Q: What does DFT-r2SCAN give for V2MoMn (space group F-43m)?
A: The V/N is 13.0 A^3/atom.

Task: estimate the PET-OMat-S (machine-learned potential) result for LuScMn2Ru2Si4 (space group C222).
Answer: ΔEf -0.71 eV/atom